Formula, Symmetry, Method, Result
Sc4SbTe2Se, P2/m, r2SCAN, shortest Sc–Se distance 2.73 Å; shortest Sc–Sb distance 2.85 Å; shortest Sc–Te distance 2.95 Å
La2RhB10, Pbam, r2SCAN, B–B nearest-neighbor distance 1.70 Å; shortest Rh–B distance 2.24 Å; shortest La–B distance 2.96 Å
SrZnBe2F8, C2/m, r2SCAN, shortest Be–F distance 1.52 Å; shortest Zn–F distance 1.94 Å; shortest Sr–F distance 2.48 Å
VWFe4, P-3m1, r2SCAN, Fe–Fe nearest-neighbor distance 2.35 Å; shortest W–Fe distance 2.72 Å; shortest V–Fe distance 2.75 Å
Sr3Ni4Zn4, I-43m, r2SCAN, shortest Ni–Zn distance 2.42 Å; shortest Sr–Zn distance 3.10 Å
Hf6Ni2S, C2/m, r2SCAN, shortest Hf–S distance 2.50 Å; shortest Hf–Ni distance 2.56 Å
Li2Mg2(SO4)3, Pbcn, r2SCAN, shortest S–O distance 1.46 Å; shortest Li–O distance 1.92 Å; shortest Mg–O distance 2.00 Å
Mg6Ni5Cu, Cmmm, r2SCAN, shortest Mg–Ni distance 2.60 Å; shortest Mg–Cu distance 2.64 Å
K3PbNp3S8, R-3m, r2SCAN+rVV10, shortest Np–S distance 2.72 Å; shortest Pb–S distance 2.92 Å; shortest K–S distance 3.17 Å
PdIn, C2/m, r2SCAN, shortest Pd–In distance 2.68 Å
Cs2NiMoSe4, Fddd, r2SCAN+rVV10, shortest Ni–Se distance 2.34 Å; shortest Mo–Se distance 2.36 Å; shortest Cs–Se distance 3.60 Å
BiBr2F, Immm, r2SCAN+rVV10, shortest Bi–F distance 2.25 Å; shortest Bi–Br distance 2.88 Å
Cu3ZnMn4O12, Im-3, r2SCAN+U, shortest Mn–O distance 1.89 Å; shortest Cu–O distance 1.93 Å; shortest Zn–O distance 2.50 Å
Ti8MoGa2, Immm, r2SCAN, shortest Ti–Mo distance 2.45 Å; shortest Ti–Ga distance 2.78 Å; Ti–Ti nearest-neighbor distance 2.79 Å
YMgAl4, P-3m1, r2SCAN, Al–Al nearest-neighbor distance 2.69 Å; shortest Mg–Al distance 3.09 Å; shortest Y–Al distance 3.19 Å
Cu2Co3PdSe8, R3m, r2SCAN, shortest Co–Se distance 2.36 Å; shortest Cu–Se distance 2.38 Å; shortest Pd–Se distance 2.43 Å
Mo2Be3B2, C2/m, r2SCAN, B–B nearest-neighbor distance 1.79 Å; shortest Be–B distance 2.01 Å; shortest Mo–B distance 2.32 Å
ordered Mg2Sn0.5Ge0.5, P4/mmm, r2SCAN, shortest Mg–Ge distance 2.81 Å; shortest Mg–Sn distance 2.88 Å
Lu4Zr3O12, P1, r2SCAN, shortest Zr–O distance 2.06 Å; shortest Lu–O distance 2.16 Å
Ca3MnAl3Si2, P-62m, r2SCAN, shortest Al–Si distance 2.69 Å; shortest Mn–Al distance 2.78 Å; shortest Ca–Mn distance 2.97 Å
C7H2Ag2O6, C2/c, r2SCAN+rVV10, shortest H–C distance 1.08 Å; shortest C–O distance 1.25 Å; shortest Ag–O distance 2.29 Å
C15H11NO, P-1, r2SCAN+rVV10, shortest H–N distance 1.04 Å; shortest C–H distance 1.08 Å; shortest C–O distance 1.24 Å; C–C nearest-neighbor distance 1.36 Å
TiPt12Ga3, P4/mmm, r2SCAN, shortest Pt–Ga distance 2.72 Å; Pt–Pt nearest-neighbor distance 2.74 Å; shortest Ti–Pt distance 2.74 Å
C4H16Cl2CuN4O8, P-1, r2SCAN+U+rVV10, shortest N–H distance 1.02 Å; shortest H–C distance 1.09 Å; shortest O–Cl distance 1.44 Å; shortest N–Cu distance 2.01 Å